| Formula | Symmetry | System | Method | Remark | Result |
|---|---|---|---|---|---|
| cubic zinc telluride | - | P substituting for Zn (P$_\text{Zn}$), charge +1, no free-carrier scattering, 1e20 defects/cm³ | HSE06 (partly with r²SCAN force constants) + T-matrix and Boltzmann transport | the same calculation in r2SCAN missed its lab check on dopants that give free carriers; from a small supercell, whose images affect the defect strongly | mean phonon-defect scattering rate from the mass change alone (0.5 THz) 0.0068 ns⁻¹; mean phonon-defect scattering rate from the mass change alone (1 THz) 0.17 ns⁻¹; mean phonon-defect scattering rate from the mass change alone (1.5 THz) 2.2 ns⁻¹; mean phonon-defect scattering rate from the mass change alone (2 THz) 8.5 ns⁻¹ |
| m-zirconium oxide | - | C substituting for O (C$_\text{O}$), threefold O site, charge -2, no free-carrier scattering, 1e20 defects/cm³ | HSE06 (partly with r²SCAN force constants) + T-matrix and Boltzmann transport | the same calculation in r2SCAN missed its lab check on dopants that give free carriers; the host's anharmonic force constants fit less well than usual | mean phonon-defect scattering rate from the mass change alone (1.5 THz) 0.0010 ns⁻¹; mean phonon-defect scattering rate from the mass change alone (2 THz) 0.0034 ns⁻¹; mean phonon-defect scattering rate from the mass change alone (3 THz) 0.023 ns⁻¹; mean phonon-defect scattering rate from the mass change alone (4 THz) 0.40 ns⁻¹; mean phonon-defect scattering rate from the mass change alone (6 THz) 1.7 ns⁻¹; mean phonon-defect scattering rate from the mass change alone (8 THz) 11 ns⁻¹ |
| boron nitride (BN) | F4̄3m, No. 216 | Cu-for-B substitution, q = -1, 1 unpaired spin, defect density 1e20 cm⁻³, without phonon-carrier scattering | r²SCAN + T-matrix and Boltzmann transport | this method missed its lab check on dopants that give free carriers; leaves out scattering by the defect's spin or reorientation; rough, as its electronic state depends on the k-points; the force constants are rough | mean phonon-defect scattering rate from the mass change alone (3 THz) 0.49 ns⁻¹; mean phonon-defect scattering rate from the mass change alone (4 THz) 1.9 ns⁻¹; mean phonon-defect scattering rate from the mass change alone (6 THz) 20 ns⁻¹; mean phonon-defect scattering rate from the mass change alone (8 THz) 240 ns⁻¹; mean phonon-defect scattering rate from the mass change alone (12 THz) 130 ns⁻¹; mean phonon-defect scattering rate from the mass change alone (16 THz) 66 ns⁻¹ |
| 3C-SiC | F-43m | Sn on C's site, charge +2, 2 unpaired electrons, no free-carrier scattering, 1e20 defects/cm³ | PBEsol (partly with r²SCAN force constants) + T-matrix and Boltzmann transport | the same calculation in r2SCAN missed its lab check on dopants that give free carriers; leaves out scattering by the defect's spin or reorientation; rough, as its electronic state depends on the k-points | mean phonon-defect scattering rate from the mass change alone (2 THz) 1.5 ns⁻¹; mean phonon-defect scattering rate from the mass change alone (3 THz) 13 ns⁻¹; mean phonon-defect scattering rate from the mass change alone (4 THz) 120 ns⁻¹; mean phonon-defect scattering rate from the mass change alone (6 THz) 220 ns⁻¹; mean phonon-defect scattering rate from the mass change alone (8 THz) 75 ns⁻¹; mean phonon-defect scattering rate from the mass change alone (12 THz) 86 ns⁻¹ |
| aluminium antimonide | F-43m, no. 216 | Cl substituting for Sb (Cl$_\text{Sb}$), neutral, Cl relaxed off the site, like an interstitial beside a vacancy, 1e20 defects/cm³ | PBEsol (partly with r²SCAN force constants) + T-matrix and Boltzmann transport | the same calculation in r2SCAN missed its lab check; rough, as a distortion around the defect is nearly unstable | mean phonon-defect scattering rate from the mass change alone (0.5 THz) 0.040 ns⁻¹; mean phonon-defect scattering rate from the mass change alone (1 THz) 0.69 ns⁻¹; mean phonon-defect scattering rate from the mass change alone (1.5 THz) 6.2 ns⁻¹; mean phonon-defect scattering rate from the mass change alone (2 THz) 28 ns⁻¹; mean phonon-defect scattering rate from the mass change alone (3 THz) 87 ns⁻¹ |
| m-hafnium dioxide | - | Cr substituting for Hf (Cr$_\text{Hf}$), charge -1, 3 unpaired electrons, no free-carrier scattering, 1e20 defects/cm³ | PBEsol (partly with r²SCAN force constants) + T-matrix and Boltzmann transport | the same calculation in r2SCAN missed its lab check on dopants that give free carriers; leaves out scattering by the defect's spin or reorientation; the host's anharmonic force constants fit less well than usual | mean phonon-defect scattering rate from the mass change alone (1.5 THz) 0.56 ns⁻¹; mean phonon-defect scattering rate from the mass change alone (2 THz) 1.8 ns⁻¹; mean phonon-defect scattering rate from the mass change alone (3 THz) 10 ns⁻¹; mean phonon-defect scattering rate from the mass change alone (4 THz) 35 ns⁻¹; mean phonon-defect scattering rate from the mass change alone (6 THz) 49 ns⁻¹; mean phonon-defect scattering rate from the mass change alone (8 THz) 33 ns⁻¹ |
| cubic boron monoarsenide | - | Ni substituting for B (Ni$_\text{B}$), charge +1, no free-carrier scattering, 1e20 defects/cm³ | PBEsol (partly with r²SCAN force constants) + T-matrix and Boltzmann transport | the same calculation in r2SCAN missed its lab check on dopants that give free carriers; rough, as its electronic state depends on the k-points; the force constants are rough; sensitive to a small gap between the defect's levels | mean phonon-defect scattering rate from the mass change alone (1.5 THz) 0.11 ns⁻¹; mean phonon-defect scattering rate from the mass change alone (2 THz) 0.41 ns⁻¹; mean phonon-defect scattering rate from the mass change alone (3 THz) 3.5 ns⁻¹; mean phonon-defect scattering rate from the mass change alone (4 THz) 24 ns⁻¹; mean phonon-defect scattering rate from the mass change alone (6 THz) 14 ns⁻¹; mean phonon-defect scattering rate from the mass change alone (8 THz) 6.4 ns⁻¹ |
| magnesia | Fm-3m, no. 225 | Pd substituting for Mg (Pd$_\text{Mg}$), neutral, 2 unpaired electrons, 1e20 defects/cm³ | r²SCAN + T-matrix and Boltzmann transport | this method missed its lab check; leaves out scattering by the defect's spin or reorientation | mean phonon-defect scattering rate from the mass change alone (2 THz) 1.6 ns⁻¹; mean phonon-defect scattering rate from the mass change alone (3 THz) 17 ns⁻¹; mean phonon-defect scattering rate from the mass change alone (4 THz) 220 ns⁻¹; mean phonon-defect scattering rate from the mass change alone (6 THz) 82 ns⁻¹; mean phonon-defect scattering rate from the mass change alone (8 THz) 30 ns⁻¹; mean phonon-defect scattering rate from the mass change alone (12 THz) 21 ns⁻¹ |